r²SCAN-L predicts that CsRbCa2H6 (Fm-3m) has a ΔEf of -0.50 eV/atom.

HSE06+D3(BJ) gives PdV2Te6 (C2/m) (remark: doubtful: it includes the strain energy of another functional's geometry) a ΔEf of -0.45 eV/atom.

r2SCAN meta-GGA predicts that CsIF6 (R-3) has a ΔEf of -2.07 eV/atom.

PET-OMat-S (machine-learned potential) gives Ba4La4SbAs3 (Amm2) a ΔEf of -0.90 eV/atom.

SevenNet-0 (machine-learned potential) gives ordered NbTe1.5Se1.5 (Pm) (remark: doubtful: it includes the strain energy of another functional's geometry) a ΔEf of -0.49 eV/atom.

BEEF-vdW gives Ru2Cu7Al3 (P3m1) a ΔEf of -0.14 eV/atom.

DFT (PBEsol) gives Mg2BiPO6 (Cmcm) a ΔEf of -2.39 eV/atom.

r²SCAN+SOC gives Ru2Rh3Pt2 (C2/m) a ΔEf of 0.00 eV/atom.

r²SCAN+SOC predicts that Ir3Rh3Pt2Al8 (Fmm2) (remark: doubtful: it includes the strain energy of another functional's geometry) has a ΔEf of -1.04 eV/atom.

PET-OMAD-S (machine-learned potential) gives YSc2N3 (P4/nmm) a ΔEf of -1.97 eV/atom.

rev-vdW-DF2 gives a sheet of NbS2 (R-3m) (1 layer) a ΔEf of -1.09 eV/atom.

DFT-LDA predicts that CuHg2AlSe4 (I-4) has a ΔEf of -0.42 eV/atom.

PET-OMAD-S (machine-learned potential) predicts that Ca3Mg4Y2 (P-3m1) has a ΔEf of -0.03 eV/atom.

r2SCAN meta-GGA gives TaV5Ni2 (P-4m2) a ΔEf of -0.13 eV/atom.

HSE06 hybrid DFT predicts that Hg3CdSeSTe2 (Pm) (remark: doubtful: it includes the strain energy of another functional's geometry) has a ΔEf of -0.34 eV/atom.

PET-OMAD-S (machine-learned potential) gives Ba3Mg4La (P4/mmm) a ΔEf of -0.05 eV/atom.

WC gives Pt2Ni5Ga2 (C2/m) (remark: doubtful: it includes the strain energy of another functional's geometry) a ΔEf of -0.28 eV/atom.

r²SCAN+D3(BJ)-ATM gives AgCuHgSiS4 (I-4) a ΔEf of -0.51 eV/atom.

PET-OMat-S (machine-learned potential) predicts that TiPdNiSn (F-43m) has a ΔEf of -0.49 eV/atom.

MACE-MPA-0 (machine-learned potential) predicts that SnSi4C3Ge2 (Imm2) (remark: doubtful: it includes the strain energy of another functional's geometry) has a ΔEf of 0.21 eV/atom.

r2SCAN meta-GGA predicts that Mg2AuAg (Fm-3m) has a ΔEf of -0.43 eV/atom.

r2SCAN meta-GGA predicts that ScAsO4 (Cmcm) has a ΔEf of -2.46 eV/atom.

MACE-MPA-0 (machine-learned potential) predicts that LaNiSnSi (Cmcm) has a ΔEf of -0.74 eV/atom.

SOGGA gives VPtB (Cmcm) (remark: doubtful: it includes the strain energy of another functional's geometry) a ΔEf of -0.68 eV/atom.